Relaxed structures from a DFT study of an N dangling bond (backed by three Ga) near the interface of Si3N4 on GaN(1-100)

They can include metastable forms and reference structures, such as a clean host or a free molecule. Learned potentials proposed many of the starting structures, and made any amorphous part.

A periodic cell (Ga160H35N300Si100, net moment 1 μB), relaxed in HSE06:
595
Lattice="12.7344 10.3688 0 -12.7344 10.3688 0 -0.7444 -0.0573 24.4299" pbc="T T T"
Ga 4.68 12.795 0.449
Ga 7.786 12.96 0.446
Ga -1.791 2.443 0.521
N 4.557 4.466 0.526
Ga -8.051 12.787 0.452
Ga -1.794 12.806 0.526
Ga -4.949 12.959 0.452
N 4.558 14.841 0.528
N -11.306 9.608 0.617
N 1.425 9.608 0.617
Ga 1.467 2.528 0.659
N -1.906 4.46 0.75
N -5.043 4.609 0.699
N 1.293 4.577 0.698
N -1.89 9.691 0.691
N 10.851 9.69 0.688
Ga 1.465 12.897 0.66
N -1.904 14.823 0.75
N 1.294 14.945 0.698
N -5.043 14.972 0.701
Ga -8.182 7.75 0.931
Ga -1.899 7.726 0.929
Ga 1.278 7.687 0.911
Ga 4.551 7.748 0.931
N -8 9.69 0.855
N 4.724 9.69 0.858
Ga -1.899 18.092 0.928
Ga 1.279 18.055 0.91
Ga -5.021 7.712 0.964
Ga 7.71 7.685 0.963
N -4.966 9.651 0.98
N 7.765 9.593 1.114
Ga -0.194 10.335 1.519
Ga 12.545 10.336 1.518
N -3.396 12.317 1.543
N 9.34 12.323 1.537
N -0.191 1.921 1.554
Ga 2.953 5.135 1.577
Ga -9.703 10.339 1.637
Ga 3.024 10.341 1.639
N -9.64 12.299 1.6
N -0.192 12.289 1.556
N 3.093 12.301 1.6
N -6.481 12.358 1.58
N 6.253 12.364 1.575
Ga 2.953 15.505 1.577
Ga -3.456 5.138 1.738
Ga -0.291 5.145 1.692
Ga 6.1 5.118 1.686
Ga -3.38 10.379 1.735
Ga 9.372 10.393 1.718
Ga -3.453 15.496 1.739
Ga -0.292 15.513 1.693
Ga 6.104 15.497 1.684
N -6.632 7.064 1.838
N -0.32 7.103 1.847
N 2.912 7.085 1.754
N 6.094 7.051 1.839
Ga -6.514 10.421 1.793
Ga 6.202 10.436 1.78
N -0.319 17.472 1.847
N 2.914 17.455 1.754
N -3.452 7.076 1.878
N -3.447 17.433 1.878
Ga -0.213 2.542 3.433
Ga 3.022 2.559 3.446
N 2.97 4.514 3.441
N -0.209 9.719 3.422
Ga -3.396 12.922 3.445
Ga -0.214 12.91 3.435
Ga 3.021 12.93 3.446
Ga 9.339 12.925 3.442
N 2.97 14.884 3.442
N -0.207 20.088 3.42
N -3.429 4.496 3.546
N -0.243 4.493 3.512
N -9.757 9.699 3.473
N 2.973 9.7 3.474
N 9.355 9.716 3.545
Ga -6.554 12.937 3.457
Ga 6.181 12.941 3.454
N -6.607 14.875 3.512
N -3.429 14.862 3.549
N -0.243 14.862 3.513
N 6.127 14.879 3.509
Ga 2.937 7.735 3.57
Ga 9.311 7.75 3.642
Ga -6.606 7.75 3.62
Ga -3.423 7.751 3.647
Ga -0.257 7.76 3.619
Ga 6.127 7.75 3.616
N -6.568 9.714 3.587
N -3.379 9.714 3.553
N 6.162 9.716 3.583
Ga -0.256 18.128 3.618
Ga 2.938 18.104 3.57
N -1.798 1.927 4.39
N 1.399 1.933 4.368
Ga 1.371 5.14 4.404
Ga 4.535 5.154 4.431
Ga -11.357 10.348 4.381
Ga -8.183 10.348 4.442
Ga -1.772 10.346 4.424
Ga 1.374 10.348 4.382
Ga 10.965 10.348 4.42
Ga 4.547 10.35 4.441
N -8.144 12.299 4.411
N -4.974 12.3 4.412
N -1.798 12.295 4.392
N 1.399 12.302 4.369
N 4.591 12.301 4.409
N 7.761 12.302 4.408
Ga 1.37 15.509 4.404
Ga 4.535 15.523 4.431
Ga -1.824 5.142 4.461
Ga -5.018 5.153 4.462
N -8.211 7.108 4.495
N -5.022 7.104 4.528
N -1.832 7.098 4.533
N 1.352 7.099 4.482
N 4.523 7.108 4.494
N 7.711 7.105 4.525
Ga -4.972 10.352 4.471
Ga 7.761 10.353 4.464
Ga -5.018 15.521 4.461
Ga -1.825 15.51 4.461
N -1.833 17.467 4.532
N 1.352 17.468 4.481
Ga 1.386 2.559 6.235
N -11.359 9.702 6.228
N 1.375 9.702 6.229
Ga 1.386 12.928 6.235
Ga -1.8 2.553 6.257
N -5.011 4.513 6.291
N -1.822 4.503 6.295
N 1.381 4.512 6.254
N 4.552 4.522 6.272
Ga -5.013 7.748 6.343
Ga -1.827 7.738 6.344
Ga 1.363 7.741 6.304
Ga 7.721 7.748 6.34
Ga -8.194 7.752 6.319
Ga 4.54 7.752 6.318
N -8.19 9.708 6.27
N -4.982 9.703 6.285
N -1.782 9.697 6.263
N 4.544 9.709 6.268
N 7.752 9.704 6.279
N 10.951 9.698 6.259
Ga -8.162 12.939 6.261
Ga -4.984 12.935 6.269
Ga -1.799 12.922 6.258
Ga 4.573 12.939 6.261
Ga 7.75 12.934 6.268
N -5.011 14.883 6.292
N -1.822 14.872 6.296
N 1.381 14.881 6.254
N 4.552 14.891 6.272
Ga -1.828 18.107 6.343
Ga 1.363 18.11 6.303
N -0.197 1.918 7.186
Ga -3.421 5.14 7.225
Ga -0.215 5.134 7.196
Ga 2.965 5.154 7.204
Ga 6.137 5.159 7.222
N -6.608 7.113 7.245
N -3.427 7.094 7.247
N -0.224 7.09 7.22
N 2.95 7.108 7.222
N 6.127 7.114 7.244
Ga -12.929 10.332 7.187
Ga -9.784 10.347 7.177
Ga -3.38 10.336 7.174
Ga -0.194 10.332 7.189
Ga 2.95 10.347 7.177
Ga 9.353 10.336 7.171
Ga -6.586 10.354 7.166
Ga 6.149 10.354 7.163
N -9.761 12.303 7.184
N -6.578 12.309 7.209
N -3.388 12.291 7.194
N -0.197 12.287 7.187
N 2.974 12.303 7.184
N 6.157 12.309 7.207
N 9.346 12.291 7.192
Ga -3.422 15.509 7.225
Ga -0.215 15.503 7.196
Ga 2.965 15.522 7.204
Ga 6.138 15.527 7.223
N -3.428 17.463 7.245
N -0.225 17.46 7.219
N 2.95 17.477 7.223
Ga -0.191 2.533 9.049
Ga -3.388 2.55 9.049
N -0.209 4.485 9.032
Ga -0.242 7.723 9.045
Ga -9.782 7.754 9.046
Ga 2.952 7.754 9.046
N -9.775 9.711 9.009
N -6.583 9.724 8.976
N -3.389 9.679 8.984
N -0.181 9.68 9.025
N 2.96 9.711 9.009
N 6.152 9.724 8.974
N 9.345 9.679 8.981
Ga -3.388 12.919 9.05
Ga -0.191 12.902 9.049
Ga -9.753 12.951 9.033
Ga 2.982 12.951 9.033
N -0.209 14.854 9.032
Ga -0.242 18.092 9.044
N -0.182 20.049 9.023
N -3.44 4.499 9.064
N 2.984 4.531 9.051
Ga -3.448 7.723 9.079
Ga -6.602 7.767 9.076
Ga 6.132 7.767 9.075
Ga -6.572 12.96 9.066
Ga 6.163 12.959 9.065
N -6.589 14.903 9.061
N -3.44 14.868 9.064
N 2.984 14.9 9.051
N 6.145 14.903 9.061
Ga -3.449 18.093 9.077
Ga -1.823 5.092 9.95
N -1.842 7.046 9.941
N 1.352 7.092 9.948
Ga -4.978 10.349 9.872
Ga -1.799 10.287 9.91
Ga 7.757 10.349 9.871
Ga 10.935 10.287 9.909
Ga -8.168 10.4 9.87
Ga 4.567 10.399 9.87
Ga -1.823 15.461 9.95
N -1.843 17.415 9.94
N 1.352 17.461 9.947
N -1.786 1.874 9.969
N 1.418 1.907 9.992
Ga 1.378 5.131 9.963
Ga -5.025 5.153 10.043
Ga 4.576 5.174 10.015
N -8.201 7.127 9.983
N -5.04 7.105 10.038
N 4.534 7.127 9.983
N 7.694 7.105 10.038
Ga -11.337 10.321 9.991
Ga 1.398 10.321 9.992
N -1.785 12.244 9.97
N -4.973 12.313 9.995
N 1.419 12.276 9.992
N 7.762 12.313 9.995
N -8.181 12.36 10.007
N 4.554 12.359 10.007
Ga -5.025 15.522 10.044
Ga 1.378 15.5 9.963
Ga 4.576 15.542 10.015
N -4.975 9.683 11.638
N 7.76 9.683 11.638
N -8.12 9.778 11.642
N 4.616 9.778 11.642
N -1.786 9.585 11.69
N 10.948 9.585 11.689
Ga -1.76 2.456 11.828
Ga 1.46 2.522 11.837
N -1.833 4.398 11.754
N 1.406 4.467 11.785
Ga -1.9 7.642 11.764
Ga 1.297 7.733 11.754
Ga -8.248 7.822 11.785
Ga 4.487 7.822 11.785
Ga -1.759 12.825 11.828
Ga 1.46 12.891 11.838
N -1.832 14.768 11.754
N 1.406 14.836 11.785
Ga -1.9 18.011 11.764
Ga 1.297 18.102 11.754
N -5.075 4.546 11.906
N 4.61 4.617 11.882
Ga -5.081 7.761 11.896
Ga 7.653 7.761 11.896
N -11.3 9.691 11.854
N 1.434 9.691 11.854
Ga -8.168 13.038 11.873
Ga -4.936 12.963 11.859
Ga 4.566 13.038 11.873
Ga 7.799 12.962 11.859
N -5.076 14.915 11.906
N 4.61 14.985 11.881
Ga -6.508 10.413 12.543
Ga 6.227 10.412 12.544
N -0.3 6.96 12.635
Ga -3.374 10.144 12.621
Ga 9.36 10.144 12.621
N -6.56 12.334 12.646
N 6.174 12.334 12.646
N -0.3 17.329 12.635
Ga -0.235 4.96 12.71
N 2.856 7.099 12.704
Ga -12.962 10.245 12.748
Ga -0.227 10.245 12.748
Ga -0.235 15.329 12.71
N 2.855 17.467 12.704
N -0.095 1.851 12.753
Ga -3.402 4.957 12.789
Ga 2.945 5.164 12.763
N -3.464 6.94 12.766
Ga -9.596 10.332 12.766
Ga 3.139 10.332 12.766
N -3.352 12.104 12.789
N 9.383 12.104 12.789
N -0.095 12.22 12.753
Ga -3.402 15.326 12.789
Ga 2.945 15.533 12.763
N -3.464 17.309 12.766
N -6.732 7.369 12.934
N 6.002 7.37 12.934
Ga -6.614 5.299 13.043
Ga 6.12 5.3 13.044
N -9.7 12.297 12.981
N 3.035 12.296 12.982
H -6.568 12.51 13.65
H 6.167 12.51 13.65
N -8.888 9.162 14.136
N 3.847 9.162 14.136
H -0.764 9.874 14.14
H -0.765 20.243 14.139
Si -10.06 7.978 14.228
Si 2.674 7.979 14.229
N -3.77 9.196 14.204
N 8.965 9.196 14.205
Si -0.295 7.419 14.301
Si -0.296 17.788 14.301
N -3.433 3.881 14.371
N -0.31 4.046 14.353
N 3.173 4.348 14.415
Si -3.456 7.54 14.443
Si -7.276 8.551 14.352
Si 5.458 8.551 14.353
N -6.36 9.967 14.369
N 6.375 9.967 14.37
N -3.433 14.251 14.371
N -0.309 14.415 14.353
N 3.173 14.716 14.414
Si -3.456 17.909 14.443
Si -3.151 2.192 14.51
Si -0.104 2.386 14.459
Si -3.151 12.561 14.509
Si -0.104 12.754 14.46
N 1.061 8.447 14.614
N 1.061 18.816 14.613
Si -9.824 13.035 14.652
Si 2.911 13.034 14.652
N -1.852 7.506 14.961
N -6.717 15.37 14.993
N 6.018 15.368 14.992
N -1.852 17.875 14.961
N -1.566 1.777 15.12
N -1.566 12.146 15.12
Si -4.854 10.04 15.184
Si 7.881 10.039 15.186
N 1.4 2.15 15.397
N 0.288 6.29 15.428
N 1.4 12.518 15.398
N 0.288 16.659 15.428
H -1.56 0.859 15.545
Si 4.476 4.427 15.529
N -4.314 6.319 15.489
H -1.56 11.227 15.543
Si 4.476 14.794 15.528
N -4.313 16.689 15.489
N -4.148 11.597 15.625
N 8.587 11.596 15.627
N 2.879 7.152 15.693
N 2.878 17.52 15.693
N -7.158 7.577 15.753
N 5.577 7.578 15.754
N -8.468 13.028 15.812
N 4.266 13.028 15.813
Si -3.557 4.682 15.855
Si -0.364 4.827 15.853
H -1.795 7.274 15.945
Si -3.556 15.051 15.855
Si -0.364 15.195 15.853
H -1.796 17.643 15.945
Si -5.976 6.307 16.033
Si 6.759 6.309 16.036
Si 1.277 7.45 16.096
Si 1.276 17.819 16.096
N -1.961 4.856 16.515
N -5.038 9.044 16.544
N 7.696 9.044 16.546
H -5.41 13.891 16.465
H 7.324 13.89 16.464
N -1.961 15.225 16.515
Si -8.537 7.119 16.694
Si 4.198 7.12 16.695
H -6.011 8.788 16.674
H 6.723 8.787 16.677
N -4.482 3.557 16.881
N -10.515 10.483 16.906
N 2.222 10.483 16.907
N -4.48 13.926 16.88
N 4.266 5.378 16.989
N 4.266 15.745 16.988
Si 1.612 1.76 17.142
H 1.572 4.871 17.123
Si 1.613 12.129 17.143
H 1.573 15.239 17.123
N 0.634 4.502 17.238
N 0.635 14.871 17.238
Si -4.084 12.249 17.292
Si 8.649 12.249 17.294
Si -8.321 12.617 17.476
Si 4.414 12.617 17.479
N 0.792 8.026 17.571
H -2.831 9.781 17.597
H 9.901 9.779 17.603
N 0.789 18.396 17.57
N -6.127 6.261 17.893
N 6.608 6.264 17.896
Si -11.703 9.726 17.863
Si 1.033 9.725 17.864
N -0.695 9.949 17.947
N -0.697 20.318 17.947
Si -4.21 9.469 17.951
Si 8.522 9.468 17.955
N -7.961 10.977 18.034
N 4.774 10.979 18.039
Si -1.873 5.341 18.126
N -8.894 8.105 18.079
N 3.841 8.105 18.08
Si -9.311 9.849 18.104
Si 3.425 9.849 18.107
N -9.896 12.896 18.143
N 2.838 12.897 18.144
Si -1.875 15.71 18.126
N -7.117 13.664 18.238
N 5.616 13.663 18.242
N 0.232 1.999 18.273
N -2.64 2.113 18.28
Si 5.374 5.096 18.252
N -1.829 7.034 18.312
N -5.004 11.038 18.298
N 7.729 11.039 18.302
N 0.233 12.368 18.274
N -2.639 12.481 18.28
Si 5.372 15.463 18.252
N -1.833 17.404 18.312
Si -0.655 8.215 18.472
Si -0.658 18.584 18.471
Si -1.239 1.05 18.711
Si 0.365 3.699 18.727
Si -1.238 11.418 18.711
Si 0.364 14.068 18.727
H 2.344 6.188 18.862
H 2.339 16.559 18.857
N -3.402 5.132 18.975
N -4.279 8.076 18.961
N 8.452 8.077 18.968
Si -6.531 10.65 19.024
Si 6.203 10.652 19.032
N -3.403 15.5 18.975
N -1.165 4.217 19.241
N -10.649 9.85 19.242
N 2.086 9.849 19.244
N -1.165 14.586 19.24
Si -5.882 7.511 19.273
Si 6.848 7.515 19.288
Si -2.778 3.518 19.41
Si -3.202 6.84 19.39
Si 3.424 7.005 19.412
N -6.697 9.01 19.399
N 6.032 9.013 19.405
Si -2.778 13.886 19.409
Si -3.205 17.209 19.392
Si 3.42 17.372 19.41
N 4.775 5.864 19.711
N 4.769 16.23 19.708
Si 2.752 2.893 19.862
N 1.562 4.176 19.918
H -5.233 4.353 19.894
Si -6.944 13.143 19.905
Si 5.789 13.141 19.912
Si 2.751 13.262 19.864
N 1.561 14.544 19.919
H -5.23 14.725 19.898
N -0.148 8.37 20.08
H -7.391 8.938 20.138
N -0.15 18.74 20.079
H 5.347 8.944 20.152
N -1.688 10.83 20.364
N 11.046 10.832 20.364
Si -11.255 8.927 20.52
Si 1.481 8.927 20.522
N -6.721 11.549 20.508
N 6.014 11.547 20.518
N -8.425 13.645 20.498
N 4.307 13.645 20.502
N -5.782 14.213 20.589
N 6.95 14.215 20.589
N -9.919 7.83 20.81
N 2.817 7.831 20.812
N -3.291 2.831 20.932
N -3.29 13.197 20.931
H -0.67 3.355 20.954
N -2.765 6.888 21.01
N -5.855 7.233 21.002
N 6.874 7.25 21.02
N -10.627 12.189 21.004
N 2.109 12.187 21.005
H -0.669 13.722 20.955
N -2.767 17.255 21.011
Si 4.78 4.804 21.111
Si 4.778 15.174 21.111
H -2.057 6.182 21.22
Si -0.864 9.508 21.168
H -2.06 16.548 21.221
Si -0.865 19.879 21.167
H -5.759 6.273 21.292
H 6.954 6.289 21.313
H -9.972 11.519 21.378
H 2.771 11.527 21.387
Si 1.747 4.982 21.468
Si 1.746 15.35 21.468
Si -2.12 1.711 21.557
N -0.644 2.54 21.556
Si -2.119 12.078 21.557
N -0.643 12.907 21.556
N -12.043 9.777 21.81
N 0.691 9.776 21.812
N 3.349 5.221 21.876
Si -4.715 13.602 21.878
Si 8.018 13.607 21.878
N 3.348 15.594 21.876
Si 0.949 2.323 22.151
Si 0.95 12.69 22.152
Si -6.85 11.381 22.298
Si 5.891 11.379 22.316
N 1.161 6.388 22.364
Si -2.96 7.828 22.387
Si -5.8 8.269 22.442
N 1.158 16.756 22.363
Si -2.959 18.196 22.388
H -1.171 3.912 22.47
Si 2.62 7.447 22.502
Si 6.937 8.285 22.471
N -1.764 9.059 22.528
H -1.169 14.276 22.473
Si 2.619 17.813 22.499
N -1.764 19.429 22.526
N -4.225 9.033 22.648
N 1.21 3.919 22.663
N 8.514 9.033 22.66
N -6.994 9.591 22.671
N 5.742 9.596 22.697
N 1.211 14.287 22.664
N -7.158 15.219 22.685
N 5.576 15.223 22.684
N -4.289 4.606 22.857
N -1.284 4.853 22.865
N -5.621 12.474 22.907
N 7.115 12.483 22.91
N -4.289 14.967 22.86
N -1.284 15.218 22.865
N -10.048 9.179 23.105
N 2.687 9.18 23.107
N -2.603 11.689 23.195
N 10.133 11.69 23.195
N -8.307 11.623 23.304
N 4.424 11.628 23.307
Si 0.328 5.197 23.43
Si 4.07 5.293 23.432
Si -2.905 10.02 23.385
Si 9.828 10.021 23.384
Si -11.519 10.078 23.383
Si 1.215 10.078 23.385
Si 0.328 15.564 23.43
Si 4.071 15.665 23.431
Si -5.743 5.335 23.523
Si -8.552 9.921 23.531
Si 4.183 9.925 23.538
Si -5.742 15.696 23.524
N 1.018 1.387 23.561
Si -2.786 5.16 23.579
N -5.845 7.032 23.646
N 6.892 7.024 23.649
N 1.018 11.756 23.563
Si -2.785 15.525 23.58
N -2.85 6.822 23.733
N -8.993 6.927 23.681
N 3.741 6.924 23.681
N -2.848 17.187 23.733
H 0.003 6.814 24.085
H 0.005 17.182 24.085
H -5.77 9.849 24.426
